[PBEsol (partly with r2SCAN force constants) + T-matrix and Boltzmann transport] 3C-silicon carbide, Ba on the Si site, net charge: +2, unpaired electrons: 4, free-carrier scattering omitted (remark: the same calculation in r2SCAN missed its lab check on dopants that give free carriers; the defect's scattering is probably a little low; leaves out scattering by the defect's spin or reorientation; may not be converged in the phonon mesh): κph (T = 300 K, n_def = 1 × 10¹⁷ cm⁻³) = 479 W m-1 K-1, kL (300 K, defect conc. 1e18 cm⁻³) = 458 W m-1 K-1, lattice thermal conductivity at 300 K for a defect concentration of 1 × 10¹⁹ cm⁻³ = 357 W m-1 K-1, κL at 300 K with 1 × 10²⁰ defects/cm³ = 153 W m-1 K-1